DFT (r2SCAN) predicts that B1 F3 O1 Sr1 (space group P21/c) has a modulus of rigidity of 35.7 GPa, an elastic modulus (E) of 88.5 GPa, a Poisson's ratio of 0.24, a ρ of 4.10 g/cm³, a bulk modulus B of 48.9 GPa and a universal elastic anisotropy index of 1.1.
DFT (r2SCAN) gives Al4 Au1 Ni1 (space group P4/mmm) a modulus of rigidity of 53.0 GPa, an elastic modulus (E) of 138 GPa, a Poisson's ratio of 0.31, a ρ of 6.09 g/cm³, a bulk modulus B of 118 GPa and a universal elastic anisotropy index of 0.23.